First-principles data

crystal & system & method & remark & lower bound on the uptake rate on Ru(0001) relative to that on ZrO$_2$ at 150 °C, as log10 & lower bound on the uptake rate on Ru(0001) relative to that on ZrO$_2$ at 250 °C, as log10 & lower bound on the uptake rate on Ru(0001) relative to that on ZrO$_2$ at 350 °C, as log10 & upper limit of log10 of the uptake rate on Ru(0001) over that on ZrO$_2$ at 150 °C & upper limit of log10 of the uptake rate on Ru(0001) over that on ZrO$_2$ at 250 °C & upper limit of log10 of the uptake rate on Ru(0001) over that on ZrO$_2$ at 350 °C \\
\hline
uncovered Ru(0001) compared with hydroxyl-covered monoclinic ZrO$_2$(-111), bridging OH density 4.5 nm⁻² & initial uptake of tricarbonyl(trimethylenemethane)ruthenium after the inhibitor 3-hexyne (100 Pa; a layer with a one-molecule gap in each cell wherever it stays), precursor pressure at the surface 10 Pa & transition-state theory on r2SCAN+rVV10 (no better than guessing on published processes) & this method missed its lab check on sticking probabilities; first steps on ideal surfaces, not a film's selectivity; the limits are for a further step that takes 1 s or no time; this approach missed its lab check on selectivity; uptake on Ru(0001) is rough; uptake on ZrO2 is rough & -6.7 & -5.4 & -4.5 & -1.3 & 1.3 & 1.2 \\